Computed values

Formula & Space group & Functional & Result \\
\hline
cubic Ru2NiAl & No. 225 & optPBE-vdW & elastic stiffness constant C44 158.0 GPa; Poisson's ratio (Voigt–Reuss–Hill average) 0.312; polycrystalline longitudinal sound velocity 6.125 km/s; vt (polycrystal) 3.199 km/s; Debye temperature (elastic) 451.7 K \\
SrPdP & P63/mmc & MACE-MPA-0 (machine-learned potential) & elastic stiffness constant C44 27.45 GPa; Poisson's ratio (Voigt–Reuss–Hill average) 0.319; polycrystalline longitudinal sound velocity 4.535 km/s; vt (polycrystal) 2.337 km/s; Debye temperature (elastic) 277.2 K \\
RhGe2 & Fm-3m & AM05 & elastic stiffness constant C44 23.13 GPa; Poisson's ratio (Voigt–Reuss–Hill average) 0.431; polycrystalline longitudinal sound velocity 4.546 km/s; vt (polycrystal) 1.584 km/s; Debye temperature (elastic) 209.6 K \\
V4C2SnPb & P-6m2 & DFT-r2SCAN & elastic stiffness constant C44 71.52 GPa; Poisson's ratio (Voigt–Reuss–Hill average) 0.280; polycrystalline longitudinal sound velocity 5.415 km/s; vt (polycrystal) 2.995 km/s; Debye temperature (elastic) 413.3 K \\
tetragonal AgIn2BiSe2 & No. 119 & DFT-PBEsol & elastic stiffness constant C44 16.96 GPa; Poisson's ratio (Voigt–Reuss–Hill average) 0.370; polycrystalline longitudinal sound velocity 3.150 km/s; vt (polycrystal) 1.430 km/s; Debye temperature (elastic) 153.4 K \\
hexagonal MnAl2Ge & No. 194 & MACE-MPA-0 (machine-learned potential) & elastic stiffness constant C44 52.41 GPa; Poisson's ratio (Voigt–Reuss–Hill average) 0.393 \\
FePd6Cu & P4/mmm & EAM (force field) & elastic stiffness constant C44 79.18 GPa; Poisson's ratio (Voigt–Reuss–Hill average) 0.368; polycrystalline longitudinal sound velocity 4.823 km/s; vt (polycrystal) 2.204 km/s; Debye temperature (elastic) 306.3 K \\
WFe3 & P4/mmm & MACE-MPA-0 (machine-learned potential) & elastic stiffness constant C44 100.6 GPa; Poisson's ratio (Voigt–Reuss–Hill average) 0.333; polycrystalline longitudinal sound velocity 5.068 km/s; vt (polycrystal) 2.537 km/s; Debye temperature (elastic) 363.8 K \\